DFT results

Crystal; Symmetry; System; Method; Result; experimental value
(010) La₂Ru₃Ge₅ surface; Ibam; -; DFT (r2SCAN); E_vac − E_F 3.78 eV; -
karelianite (divanadium trioxide); -; ion: H, by: interstitial, directions: 3; HSE06 (on a learned potential's structures, which DFT didn't relax again where its forces were small, with any size correction from that potential's own relaxations, and in HSE06's lattice); HSE06 hydrogen interstitial migration energy for three-dimensional diffusion 0.63 eV; -
TiNiRh2; P42/mmc; -; DFT (r2SCAN); "shear modulus μ 120 GPa; Young's modulus E 307 GPa"; -
potassium trifluorostannate(II); P2₁2₁2₁; -; r²SCAN+rVV10; formation enthalpy -2.70 eV per atom; -
ScNi₃B₂; P6/mmm; -; DFT (r2SCAN); net magnetization 0.00 μ_B/atom; -
FeCuAl₂; Fm3̄m; -; DFT (r2SCAN); net magnetization 0.00 μ_B/atom; -
Pd2AlGe; P21; (10-2) surface; DFT (r2SCAN); E_vac − E_F 4.63 eV; -
Li₃InV₂O₈; P1; -; DFT (r2SCAN); net magnetization 0.00 μ_B/atom; -
Fe₆GaSb₃; P6₃/m; -; DFT (r2SCAN); formation enthalpy 0.08 eV per atom; -
InGe₆Se₈; R3̄; -; r²SCAN+rVV10; net magnetization 0.00 μ_B/atom; -
Cs₂NaSiSe; P4̄2m; -; hybrid DFT (HSE06); calculated energy gap 1.91 eV; -
Mg₂Zn₃Sb₄O₁₅; P3c1; -; DFT (r2SCAN); bulk modulus B 188 GPa; -
Ag₂CuPO₄; P1; -; DFT (r2SCAN); bulk modulus B 79 GPa; -
MoTe6O6F30; P-1; -; r²SCAN+rVV10; formation enthalpy -2.09 eV per atom; -
NaNiV₃O₉; Ama2; -; DFT (PBEsol); calculated smallest valence-to-conduction band separation at the same k-point 1.01 eV; -
Ga₄As₂S₃; Cmc2₁; -; r²SCAN+rVV10; formation enthalpy -0.63 eV per atom; -
4Hb-tantalum disulphide; -; -; optB86b-vdW; formation enthalpy -1.13 eV per atom; TaS2 (phase not stated): formation enthalpy -354 kJ/mol, or -1.223 eV/atom (298.15 K)
LaY2Ni2CuSi5Se; Pmmn; -; DFT (r2SCAN); "density 5.65 g/cm3; formation energy with respect to competing phases 42 meV/atom; cohesive energy of the solid 5.23 eV per atom; DOS(E_F) 0.24 per eV per atom"; -
(001) GaZr₂SbTe₂ surface; P4̄m2; -; DFT (r2SCAN); E_vac − E_F 4.76 eV; -
Sc2CuAl3; R-3m; (11-23) surface; DFT (r2SCAN); E_vac − E_F 3.89 eV; -
CeMgV₂O₈; C2/m; -; hybrid DFT (HSE06); net magnetization 0.00 μ_B/atom; -
TiMo₂In₂C₂; P6₃/mmc; -; DFT (PBEsol); formation enthalpy -0.36 eV per atom; -
L21 Ru₂HfSn; -; -; DFT (r2SCAN); "shear modulus μ 123 GPa; Young's modulus E 310 GPa"; -
(101̄0) wurtzite aluminium antimonide surface; -; -; r²SCAN+rVV10; specific surface energy 0.67 J m-2; -